DFT results

Q: What does rev-vdW-DF2 give for N2H4* → 2 NH2* on Rh(211) (remark: this method missed its lab check)?
A: The barrier height from the adsorbed reactant to the transition state is 0.36 eV and the apparent activation barrier, referenced to the gas-phase reactant is -1.43 eV.

Q: What does optB88-vdW//rev-vdW-DF2 give for the loss of one H atom from adsorbed SiH2OH to the Mo(321) surface, leaving SiHOH* and H* (remark: the same calculation in rev-vdW-DF2 missed its lab check)?
A: The barrier height from the adsorbed reactant to the transition state is 0.09 eV.

Task: estimate the rev-vdW-DF2 result for the reaction Co(CO)4* → Co(CO)3* + CO* on Si-terminated CoSi2(111) precovered with 16.1 Si per nm² (1.12 nm² cell) (remark: this method missed its lab check on clean surfaces' barriers; the barrier may be too high, as the path starts above the reactants' lowest state).
Answer: barrier height from the adsorbed reactant to the transition state 0.71 eV, reverse activation energy relative to the separately adsorbed products 0.04 eV and apparent activation barrier, referenced to the gas-phase reactant -0.92 eV

Q: What does optB88-vdW//rev-vdW-DF2 give for the reaction CH2C* → CHC* + H* on Si-terminated TaSi2(10-12) (remark: the same calculation in rev-vdW-DF2 missed its lab check; the surface itself rearranges)?
A: The barrier height from the adsorbed reactant to the transition state is 1.12 eV.

Task: estimate the RPBE//rev-vdW-DF2 result for CHNH2* → CNH2* + H* on Ni/Si-terminated NiSi(111).
Answer: barrier height from the adsorbed reactant to the transition state 1.23 eV

Q: What does RPBE//rev-vdW-DF2 give for the reaction Mo(N(CH3)2)3* → Mo(N(CH3)2)2* + N(CH3)2* on Si-terminated tetragonal MoSi2(112) (remark: the surface itself rearranges; the barrier may be too low, as DFT didn't follow the whole path)?
A: The barrier height from the adsorbed reactant to the transition state is 0.55 eV.

Task: estimate the RPBE//rev-vdW-DF2 result for SiF3CH3* dissociation to CH3* + SiF3* on Si-terminated TiSi2 (C54) (111) (remark: the reactant is unbound in this method, so this means little).
Answer: barrier height from the adsorbed reactant to the transition state 1.88 eV

Task: estimate the rev-vdW-DF2 result for the loss of one H atom from adsorbed CHCCHCCCH to the Ru(10-11) surface, leaving CHCCCHCC* and H* (remark: this method missed its lab check).
Answer: barrier height from the adsorbed reactant to the transition state 0.78 eV